Simulation summary

ScZr5N6 (scandium zirconium nitride) (C2/m), C-on-N substitution (C_N) (site 1 of 2), 1 out of 18 by GAM → N(E) within ~0.4 eV of E_F 0.305 states/eV per atom
V5GaB2 (vanadium gallium boride) (I4/mcm) by hybrid DFT (HSE06) → N(E) within ~0.4 eV of E_F 0.391 states/eV per atom